First-principles data

Cl/Si(100)-(2×1) (1 ML, one Cl per dimer atom), surface Si atom (bonded to Cl and 3 Si; 1.9 Å below the adsorbate-free surface's top heavy atom; one of 2 alike) beside reacted GaEt3 (split into C4H10ClGa (with Cl from the slab, with no bond to the surface) and C2H5 (on Si)), coverage 0.85 per nm² | HSE06 ΔSCF on r2SCAN+rVV10 geometries (remark: its lab check passed, but had no case like this; other products may be lower) | Si 2p3/2 XPS peak position on a binding-energy scale zeroed at the adsorbate-free surface's vacuum level and calibrated with one measured line 105.95 eV | XPS chemical shift of Si 2p3/2 from the substrate component 0.88 eV